First-principles data

In experiments on unstrained BaSi2 (Pnma), the band gap is 1.3 eV. HSE predicts that cubic barium disilicide in No. 212 (ε_biax = +1% in the (111) plane) has a computed energy gap of 0.4 eV.
HSE predicts that rhombohedral BaAu3Si in No. 160 has a computed energy gap of 0.0 eV.
GGA-PBEsol gives triclinic Au2SnGeAs2 in No. 1 a largest normal-mode wavenumber at the simulation cell's Brillouin-zone center of 243.7 cm^-1 and a mixing enthalpy with respect to C2 AuSnAs and C2 AuGeAs of 11.15 meV/atom.
r²SCAN predicts that trigonal BaInP in No. 156 (remark: doubtful: two programs disagree under PBEsol) has a me* of 0.85 mₑ.